Nb6GaGe (space group Pm-3) | r²SCAN | plasma frequency ωp: 3.97 eV | r.m.s. Fermi speed: 2.67 ×10⁵ m/s | figure of merit ρ0λ: 9.05 ×10⁻¹⁶ Ω m²
C₂Gd₂Re (space group #62) | r²SCAN | magnetic moment per atom: 0.00 μB/atom